Calculations on MnBi2S4 [I41/amd, tetragonal] with PBEsol+SOC yield a maximum spin magnetic moment on a single atom of 3.970 Bohr magnetons and a magnitude of the largest atomic orbital magnetic moment of 0.011 Bohr magnetons.
With DFT (PBEsol), we obtain for Cl on the Se site (site 1 of 3) in a sheet of In6TeS2Se3 (dopant: Cl, 16.7%) (remark: doubtful) a work function φ of 3.9 eV.
With r²SCAN+rVV10, we obtain for a Na3Ca2TaO6(001) slab [Fddd, orthorhombic] (thickness t = 4.9 Å) a surface energy of 1.3 J/m2.
With GW (G0W0 from r²SCAN), we obtain for a GeSiO4(010) slab [Cmmm, orthorhombic] (thickness t = 15.3 Å) a calculated bandgap of 5.7 eV.
With DFT (PBEsol), we obtain for BaSr3In2Ga2O10 [P1] (remark: doubtful) a hole effective mass m_h* harmonically averaged over directions of 0.715 m_0.
With hybrid DFT (HSE06), we obtain for Fe on the Cu site in Mg5CuO6 [C2/m, monoclinic] (1 in every 4 substituted) a calculated highest occupied to lowest unoccupied eigenvalue gap of 0.155 eV, a total spin moment per cell of 7 Bohr magnetons and a maximum spin magnetic moment on a single atom of 3.587 Bohr magnetons.
With hybrid DFT (HSE06), we obtain for a Nb3W2Mo(110) slab [P4mm, tetragonal] (thickness t = 9.0 Å) a work function φ of 4.6 eV.
With MACE-MPA-0 (machine-learned potential), we obtain for Be on the Pt site in PtN2 [Pa-3, cubic] (1 in every 8 substituted) a substitution energy of -0.7 eV.
With r²SCAN-L, we obtain for Br substituting for Se (site 3 of 3) in Sc5TeSe5 [P-1] (1 in 15) an electronic density of states near the Fermi level (within about 0.4 eV) of 0.539 states/eV per atom.
Calculations on Hf substituting for V in A15 V3Pt [Pm-3n] (16.7% Hf) with DFT (r2SCAN) yield an electronic density of states near the Fermi level (within about 0.4 eV) of 1.072 states/eV per atom.
Calculations on Mn on the Bi site in La4BiAs2Se [P2/m, monoclinic] (1 in every 4 substituted) with DFT (PBEsol) yield an electronic density of states near the Fermi level (within about 0.4 eV) of 0.463 states/eV per atom, a spin polarization around the Fermi energy of -14.14 %, a total spin moment per cell of 3.961 Bohr magnetons and a maximum spin magnetic moment on a single atom of 3.848 Bohr magnetons.
Calculations on a CdHg4Se2Te3(100) slab [I-4m2, tetragonal] (thickness t = 6.8 Å) with HSEsol yield a calculated smallest valence-to-conduction band gap at the same k-point of 1.092 eV.
Calculations on double perovskite Sr2CoMoO6 [I4/m, tetragonal] with DFT (r2SCAN) (remark: doubtful: two programs disagree under PBEsol) yield a spin polarization around the Fermi energy of -97.14 %.
With DFT-LDA, we obtain for Mg on the Tl site in TlCl [Fm-3m, cubic] (1 in every 16 substituted) (remark: doubtful) a total spin moment per cell of 0.000 Bohr magnetons and a maximum spin magnetic moment on a single atom of 0.000 Bohr magnetons.
Calculations on a CsRbHCl(11-20) slab [R3m, rhombohedral] (thickness t = 9.1 Å) with PBEsol+D3(BJ) yield a surface energy of 0.4 J/m2.
Calculations on In2AlAs3 [C2, monoclinic] with DFT (r2SCAN) yield a formation energy per atom of -0.5 eV per atom.
With DFT (r2SCAN), we obtain for In substituting for Sn (site 1 of 4) in Sn4GeS4Se [Cm] (1 in 12) (remark: doubtful: the moment doesn't fit the electron count, so bands are partly filled on this k-mesh) a total spin moment per cell of 0.778 Bohr magnetons and a maximum spin magnetic moment on a single atom of 0.100 Bohr magnetons.
With rVV10, we obtain for TiSnTaSe6 [P3m1] an electronic density of states near the Fermi level (within about 0.4 eV) of 0.395 states/eV per atom.
With HISS, we obtain for the (001) surface of KCuS [Pnma] (6.2 Å film) (remark: doubtful: it includes the strain energy of another functional's geometry) a surface energy of 0.2 J/m2.
Calculations on a neutral vacant O site (next to 1 Cd, 1 Mg and 2 Sn) in Mg3CdSn2O8 [C2/m, monoclinic] (28-atom host supercell, chemical potentials taken from the elemental phases) with DFT-LDA (remark: doubtful: it includes the strain energy of another functional's geometry) yield an E_f of 4.7 eV.
With mBEEF, we obtain for a neutral vacant Bi site in a sheet of BiSeBr (36-atom simulation cell) (remark: doubtful) an ionization potential (IP) of 7.1 eV.
Calculations on a MoVC2(10-10) slab [P-3m1, trigonal] (thickness t = 9.9 Å) with hybrid DFT (HSE06) yield a work function φ of 4.7 eV.
With DFT (PBEsol), we obtain for a neutral vacant Ge site (next to 4 Ge, 2 Ta and 2 Ti) in TiTaCu2Ge4 [P4mm, tetragonal] (32-atom host supercell, chemical potentials taken from the elemental phases) an E_f of 1.4 eV.
Calculations on a neutral vanadium-on-Al antisite defect in VCuAl [I4mm, tetragonal] (27-atom simulation cell) with OFR2 yield an electronic density of states near the Fermi level (within about 0.4 eV) of 0.631 states/eV per atom.